Calculated properties

Formula	Space group	System	Method	Remark	Result
quartz (SiO₂)	P3₂21	point defect Se(O), spin state with total moment 1 μB for defect charge -1 and 0 μB for defect charge -2, metastable form of the defect at charge -2	DD-r²SCAN	one charge is never the lowest (negative U); it has rearranged away from the named sites; such values missed their lab check	E(q = -1, Req of q = -2) − E(q = -1, Req of q = -1) 3.29 eV; E(q = -2, Req of q = -1) − E(q = -2, Req of q = -2) 1.90 eV
wurtzite GaN	-	point defect N(Ga), overall spin moment 1 μB when the defect charge is -1, 2 μB when it is -2	r2SCAN meta-GGA	the spin is unsure; such values missed their lab check	E(q = -1, Req of q = -2) − E(q = -1, Req of q = -1) 0.59 eV; SHR in charge state -1, from the geometry of charge state -2 12; 1D effective phonon energy ħΩ, charge -1, -1/-2 CCD 44 meV; E(q = -2, Req of q = -1) − E(q = -2, Req of q = -2) 0.72 eV; SHR in charge state -2, from the geometry of charge state -1 13; 1D effective phonon energy ħΩ, charge -2, -1/-2 CCD 49 meV
α-Al₂O₃	-	point defect Ir(Al), overall spin moment 1 μB when the defect charge is +1, 0 μB when it is 0	HISS	such values missed their lab check	E(q = +1, Req of q = 0) − E(q = +1, Req of q = +1) 1.05 eV; SHR in charge state +1, from the geometry of charge state 0 12; 1D effective phonon energy ħΩ, charge +1, +1/0 CCD 84 meV; E(q = 0, Req of q = +1) − E(q = 0, Req of q = 0) 1.06 eV; SHR in charge state 0, from the geometry of charge state +1 12; 1D effective phonon energy ħΩ, charge 0, +1/0 CCD 83 meV
w-AlN	-	point defect Cᵢ, overall spin moment 1 μB when the defect charge is +1, 2 μB when it is 0	HISS	the spin is unsure; such values missed their lab check	E(q = +1, Req of q = 0) − E(q = +1, Req of q = +1) 1.18 eV; SHR in charge state +1, from the geometry of charge state 0 18; 1D effective phonon energy ħΩ, charge +1, +1/0 CCD 61 meV; E(q = 0, Req of q = +1) − E(q = 0, Req of q = 0) 1.09 eV; SHR in charge state 0, from the geometry of charge state +1 15; 1D effective phonon energy ħΩ, charge 0, +1/0 CCD 66 meV
monoclinic ZrO2	P21/c	Re on Zr's site, net spin 2 μB at charge -1 and 1 μB at charge -2, in a metastable form at charge -1	DD-r²SCAN	one charge is never the lowest (negative U); the spin is unsure; such values missed their lab check	E(q = -1, Req of q = -2) − E(q = -1, Req of q = -1) 1.04 eV; SHR in charge state -1, from the geometry of charge state -2 36; 1D effective phonon energy ħΩ, charge -1, -1/-2 CCD 23 meV; E(q = -2, Req of q = -1) − E(q = -2, Req of q = -2) 0.93 eV; SHR in charge state -2, from the geometry of charge state -1 28; 1D effective phonon energy ħΩ, charge -2, -1/-2 CCD 26 meV
monoclinic HfO₂	-	point defect Vac(Hf), spin state with total moment 1 μB for defect charge -1 and 0 μB for defect charge -2, metastable form of the defect at charge -1	r2SCAN meta-GGA	one charge is never the lowest (negative U); from an extrapolated curve; such values missed their lab check	E(q = -1, Req of q = -2) − E(q = -1, Req of q = -1) 1.16 eV; SHR in charge state -1, from the geometry of charge state -2 44
InGaZnO4	P2/m	Li on Zn's site next to a vacancy of In, with its cations ordered, on the In site with 6 O neighbours at a mean 2.19 Å, net spin 1 μB at charge -1 and 2 μB at charge -2, in a metastable form at charge -1	HSE06 hybrid DFT	may be a broken-symmetry spin state; one charge is never the lowest (negative U); from an extrapolated curve; such values missed their lab check	E(q = -1, Req of q = -2) − E(q = -1, Req of q = -1) 0.78 eV; SHR in charge state -1, from the geometry of charge state -2 24
beta-Ga2O3	C2/m	Te on O's site, on the O site with 3 Ga neighbours at a mean 1.91 Å, net spin 1 μB at charge +3 and 0 μB at charge +2	DD-r²SCAN	one charge is never the lowest (negative U); such values missed their lab check	E(q = +3, Req of q = +2) − E(q = +3, Req of q = +3) 1.14 eV; SHR in charge state +3, from the geometry of charge state +2 45; 1D effective phonon energy ħΩ, charge +3, +3/+2 CCD 20 meV; E(q = +2, Req of q = +3) − E(q = +2, Req of q = +2) 1.21 eV; SHR in charge state +2, from the geometry of charge state +3 48; 1D effective phonon energy ħΩ, charge +2, +3/+2 CCD 21 meV
ordered Hf₀.₅Zr₀.₅O₂	Pc	point defect Ga(Hf), overall spin moment 1 μB when the defect charge is 0, 0 μB when it is -1	DD-r²SCAN	the same atoms are lower as another defect; from an extrapolated curve; such values missed their lab check	E(q = 0, Req of q = -1) − E(q = 0, Req of q = 0) 1.32 eV; SHR in charge state 0, from the geometry of charge state -1 39
bixbyite In₂O₃	Ia-3	point defect Fe(In), 6-coordinate In site, mean In–O bond length 2.19 Å, spin-only moments 4 μB (charge +1) and 5 μB (charge 0)	HISS	such values missed their lab check	E(q = +1, Req of q = 0) − E(q = +1, Req of q = +1) 0.85 eV; SHR in charge state +1, from the geometry of charge state 0 21; 1D effective phonon energy ħΩ, charge +1, +1/0 CCD 35 meV; E(q = 0, Req of q = +1) − E(q = 0, Req of q = 0) 1.18 eV; SHR in charge state 0, from the geometry of charge state +1 29; 1D effective phonon energy ħΩ, charge 0, +1/0 CCD 37 meV
4H-SiC	P63mc	interstitial O, net spin 1 μB at charge -1 and 0 μB at charge -2, in a metastable form at charge -1	DD-r²SCAN	one charge is never the lowest (negative U); such values missed their lab check	E(q = -1, Req of q = -2) − E(q = -1, Req of q = -1) 0.52 eV; SHR in charge state -1, from the geometry of charge state -2 9.6; 1D effective phonon energy ħΩ, charge -1, -1/-2 CCD 49 meV; E(q = -2, Req of q = -1) − E(q = -2, Req of q = -2) 1.03 eV; SHR in charge state -2, from the geometry of charge state -1 16; 1D effective phonon energy ħΩ, charge -2, -1/-2 CCD 62 meV
alpha-Ge	-	(Vac(Ge) + Hᵢ) complex, overall spin moment 1 μB when the defect charge is -2, 0 μB when it is -3	HISS	such values missed their lab check	E(q = -2, Req of q = -3) − E(q = -2, Req of q = -2) 0.11 eV; SHR in charge state -2, from the geometry of charge state -3 8.3; 1D effective phonon energy ħΩ, charge -2, -2/-3 CCD 13 meV; E(q = -3, Req of q = -2) − E(q = -3, Req of q = -3) 0.17 eV; SHR in charge state -3, from the geometry of charge state -2 12; 1D effective phonon energy ħΩ, charge -3, -2/-3 CCD 14 meV
diamond cubic Si	Fd-3m	(Sb(Si) + Vac(Si)) complex, spin state with total moment 1 μB for defect charge 0 and 0 μB for defect charge -1, metastable form of the defect at charge 0	HSE06 hybrid DFT	the spin is unsure; may be a broken-symmetry spin state; it has rearranged away from the named sites; a lower electronic state was found; such values missed their lab check	E(q = 0, Req of q = -1) − E(q = 0, Req of q = 0) 0.22 eV; E(q = -1, Req of q = 0) − E(q = -1, Req of q = -1) 0.51 eV
beta-Si3N4	P63/m	interstitial Pt, net spin 1 μB at charge -1 and 0 μB at charge -2	DD-r²SCAN	one charge is never the lowest (negative U); such values missed their lab check	E(q = -1, Req of q = -2) − E(q = -1, Req of q = -1) 0.91 eV; SHR in charge state -1, from the geometry of charge state -2 15; 1D effective phonon energy ħΩ, charge -1, -1/-2 CCD 52 meV; E(q = -2, Req of q = -1) − E(q = -2, Req of q = -2) 0.96 eV; SHR in charge state -2, from the geometry of charge state -1 15; 1D effective phonon energy ħΩ, charge -2, -1/-2 CCD 56 meV
zinc-blende Si₀.₅Ge₀.₅	-	(C(Si) + Vac(Si)) complex, chemically ordered alloy, total spin moment of 0 μ_B in the 0 charge state and 1 μ_B in the -1 charge state	HSE06 hybrid DFT	the same atoms are lower as another defect; the spin is unsure; such values missed their lab check	E(q = 0, Req of q = -1) − E(q = 0, Req of q = 0) 0.19 eV; SHR in charge state 0, from the geometry of charge state -1 18; 1D effective phonon energy ħΩ, charge 0, 0/-1 CCD 11 meV; E(q = -1, Req of q = 0) − E(q = -1, Req of q = -1) 0.13 eV; SHR in charge state -1, from the geometry of charge state 0 19; 1D effective phonon energy ħΩ, charge -1, 0/-1 CCD 7 meV
A-type La₂O₃	-	point defect Vac(O), 4-fold La-coordinated O site, mean distance 2.39 Å, total magnetic moment 0 μB for q = +2 and 1 μB for q = +1, metastable configuration for q = +1	r2SCAN meta-GGA	such values missed their lab check	E(q = +2, Req of q = +1) − E(q = +2, Req of q = +2) 0.99 eV; SHR in charge state +2, from the geometry of charge state +1 36; 1D effective phonon energy ħΩ, charge +2, +2/+1 CCD 22 meV; E(q = +1, Req of q = +2) − E(q = +1, Req of q = +1) 1.01 eV; SHR in charge state +1, from the geometry of charge state +2 36; 1D effective phonon energy ħΩ, charge +1, +2/+1 CCD 22 meV
wurtzite ZnO	P63mc	Pd on Zn's site, net spin 2 μB at charge 0 and 1 μB at charge -1	r2SCAN meta-GGA	one charge would lose its carrier to a band; from an extrapolated curve; such values missed their lab check	E(q = -1, Req of q = 0) − E(q = -1, Req of q = -1) 0.81 eV; SHR in charge state -1, from the geometry of charge state 0 40